First-principles data

Q: What does r²SCAN+D3(BJ) give for tetragonal SrTiO3 (-1% uniaxial strain along [100])?
A: The orientationally averaged electronic relative permittivity εr,∞ is 5.645 and the long-wavelength index of refraction (isotropic average) is 2.376.
In experiments on unstrained SrTiO3 (Pm-3m), the refractive index is 2.41 (visible light). In experiments on unstrained SrTiO3 (perovskite, Pm-3m), the electronic permittivity is 5.2.

Q: What does PBEsol+DMFT give for TiP (P-6m2, No. 187)?
A: The largest persistent d-electron local moment in the paramagnet is 0.290 μB, the max. instantaneous d moment is 1.602 μB and the quasiparticle mass enhancement 1/Z is 1.277.

Task: estimate the vdW-DF-cx result for LaYCu4 (F-43m, No. 216).
Answer: N(E) within ~0.2 eV of EF 1.037 states/eV per atom

Task: estimate the r²SCAN+D3(BJ) result for RbNa4CuO2Se (P4/mmm, No. 123).
Answer: volume per atom 21.3 A^3/atom